Calculated properties

a tunnelling model on r²SCAN (VASP, relaxed, spin orbit: False) run on Sb substituting for Si on the film side of the interface between Si and amorphous Ti0.50Si0.50 (sample 4, site 2, coordinated by 5 Ti and 2 Si) finished: log10 of the specific contact resistivity in Ω·cm² = -9.38
LDA (VASP, on a learned potential's structure) run on variant 2 of the Ru (20-23) GB finished: grain boundary excess energy = 2.17 J/m^2
PET-MAD (a learned potential) run on a (10-14) grain boundary in Ru, second form, with S in hole 2 and its tight atom taken out finished: mean segregation energy ΔE_seg per point defect = -1.44 eV, grain boundary excess energy = 1.23 J/m^2, excess volume per unit grain boundary area = 0.629 Å
PET-MAD (a learned potential, unrelaxed) run on B_Si at the a-Ti0.50(Si,Ge)0.50/Si0.5Ge0.5 contact (sample 2, plane 4, site 2, neighbours: 3 Ge, 1 Si) finished: segregation energy with respect to a bulk site = -0.0217 eV